Calculated properties

DFT (LDA) gives hcp cadmium in P6_3/mmc a density of states N(E) averaged over approximately EF ± 0.2 eV of 0.245 states/eV per atom and an avg. Fermi velocity vF of 12.74 10⁵ m/s.